Calculated properties

Formula	Space group	Case	Method	Remark	Result
KMgSbBr$_4$Cl$_2$	C2, monoclinic	-	r2SCAN	-	Hill shear modulus 6.14 GPa; VRH Young's modulus 16.29 GPa; mixing energy relative to KMgSbCl$_6$ and KMgSbBr$_6$ in the P312 structure -0.350 meV per atom; VRH Poisson's ratio 0.328; v$_L$ (polycrystal) 2.726 km s⁻¹; speed of sound (shear waves, polycrystal) 1.381 km s⁻¹
Ga$_5$N$_2$P$_3$	Cm, monoclinic	neutral missing gallium atom (site 5 of 5), 30-atom supercell, elemental reference states	PBEsol	-	ΔE$_f$ 2.58 eV
Mg2Zn2S3Se	Pm	neutral Se-on-S antisite (site 1 of 3), 32-atom cell, from the pure elements	r2SCAN+rVV10	doubtful: it includes the strain energy of another functional's geometry	ΔE$_f$ 0.37 eV
Ti2CrCo	Fm-3m	(110) surface, 8.4 Å film	PBEsol	-	magnetization M 0.37 μ_B/atom
ordered Mg$_{1.5}$Zn$_{0.5}$In	P4/mmm, tetragonal	-	MACE-MPA-0 (machine-learned potential)	-	second-order elastic constant C$_{44}$ 13.55 GPa; VRH Poisson's ratio 0.352; v$_L$ (polycrystal) 3.538 km s⁻¹; speed of sound (shear waves, polycrystal) 1.690 km s⁻¹; Debye temperature derived from elastic moduli 202.8 K
orthorhombic lanthanum gallium oxide	Pnma, orthorhombic	substitutional niobium impurity at the lanthanum site, 1-in-8 replacement	PBEsol	-	unit-cell edge length a 5.495 Å; lattice parameter b 7.718 Å; c-axis length 5.488 Å; doped-site bond distance d$_{avg}$, averaged over the 8 nearest neighbours 2.407 Å; per-atom volume change ΔV/V$_0$ -0.860 %
Y$_3$RuO$_7$	C222$_1$, orthorhombic	substitutional zirconium impurity at the yttrium site (6-fold site), 1-in-12 replacement	r2SCAN	not the ground state	computed widest band gap in the vicinity of the Fermi level 0.679 eV; computed E$_{LUMO}$ − E$_{HOMO}$ 0.000 eV
Mg$_4$Ag$_6$InHg	P2/m, monoclinic	-	GAM	-	formation enthalpy -0.05 eV per atom
Sc2Ni6B	Fm-3m	(111) surface, 8.6 Å film	PBEsol+DMFT	-	computed bandgap 0.00 eV
Pb7F12Cl2	P-6	neutral F vacancy (7-fold site), 42-atom cell	PBEsol	-	computed widest band gap in the vicinity of the Fermi level 2.666 eV; computed E$_{LUMO}$ − E$_{HOMO}$ 0.537 eV
VMo$_2$CrN$_4$	P3m1, trigonal	-	r2SCAN	-	cell volume per atom 9.2 Å³/atom
CuAlSTe	Cc	(010) surface, 11.9 Å film	SevenNet-l3i5 (machine-learned potential)	-	surface energy σ 0.28 J/m2
TiRuIrSn	I-4m2	-	PBEsol	-	average DOS within approximately ±0.4 eV of the Fermi level 0.369 states/eV per atom
In$_2$HfCl$_2$Br$_4$	C2/m, monoclinic	-	HSE06	-	cell volume per atom 33.5 Å³/atom
cubic palladium diselenide	-	substitutional arsenic impurity at the palladium site, 1-in-8 replacement	N12	-	average DOS within approximately ±0.4 eV of the Fermi level 0.536 states/eV per atom
VMo$_3$Ga$_2$C$_2$	P3m1, trigonal	neutral molybdenum-on-vanadium antisite defect, supercell of 32 atoms	OFR2	-	average DOS within approximately ±0.4 eV of the Fermi level 0.600 states/eV per atom